Simulation summary

formula	space group	case	functional	lattice thermal conductivity in its best direction at 300 K by the Boltzmann equation in r2SCAN [W/(m K)]	mean lattice thermal conductivity with one isotope of each element at 300 K by the Boltzmann equation in r2SCAN [W/(m K)]	share of the heat-carrying phonons' scattering that is by four-phonon collisions at 300 K by the Boltzmann equation in r2SCAN [%]	free path beyond which half of the heat is carried at 300 K by the Boltzmann equation in r2SCAN [nm]	lattice thermal conductivity along a at 300 K by the Boltzmann equation in r2SCAN [W/(m K)]	lattice thermal conductivity along b at 300 K by the Boltzmann equation in r2SCAN [W/(m K)]
YAg<sub>2</sub>Zn<sub>2</sub>As<sub>3</sub>O<sub>12</sub>	#142	temperature: 300	r²SCAN	2.13	1.75	6.2	24.7	1.56	1.56